## amorphous SiO2 with 4.1 OH per nm², reaction [C2H3O2]* + TiCl4 → Cl* + [C2H3O2]TiCl3 at a full inhibitor layer of acetic acid (bound by AcOH + OH* → C2H3O2* + H2O; 3.4 per nm²), 1.45 nm² cell
HSE06-D3(BJ)//r2SCAN+rVV10 results
remark: not checked against measurements; one patch of a glass that a learned potential made; the separated products may be too high; the slab has a lower form
ΔEr for non-interacting reactants going to non-interacting products: 0.26 eV

## O-covered TiN(111) (1 ML O in the sites the next N layer would occupy), 1/3 of the O carrying H, reaction O-H* + HfI4 → O-HfI3* + HI, 0.93 nm² surface unit cell
rev-vdW-DF2//r2SCAN+rVV10 results
remark: not checked against measurements
ΔEr for forming the adsorbed products from the non-interacting reactants: -0.94 eV
ΔEr for non-interacting reactants going to non-interacting products: -0.59 eV
reaction energy for desorption of the gaseous product: 0.35 eV

## bare C54 TiSi₂(001) surface, reaction RuCpEt(CO)2 → C9H9O2Ru* + H* (by C-H scission; RuCpEt(CO)2 = dicarbonyl(cyclopentadienyl)(ethyl)ruthenium), 1.57 nm² supercell, gas pressure 10 Pa
transition-state theory on rev-vdW-DF2//r2SCAN+rVV10 results
remark: this method missed its lab check on sticking probabilities; assumes that the H is carried off; includes a rearrangement of the surface; the adsorbed molecule has a nearly broken bond; the product is barely a minimum; the slab has a lower form; with estimated vibrations
log10 of net reaction events per site per second at 150 °C, disregarding competing reactions: 4.1
log10 of net reaction events per site per second at 250 °C, disregarding competing reactions: 4.2
log10 of net reaction events per site per second at 350 °C, disregarding competing reactions: 4.1
log10 of net reaction events per site per second at 450 °C, disregarding competing reactions: 4.1

## Pt (Fm3̄m), vacancy-trapped hydrogen, H coordination: 3 Pt, incl. E_f(vacancy), H source: H₂ gas
PBEsol on rescaled r2SCAN geometries results
remark: not checked against measurements; run without spin, though r2SCAN would give the crystal moments
heat of solution without zero-point correction: 0.67 eV
zero-point-corrected dissolution energy (zero-point term from r²SCAN): 0.71 eV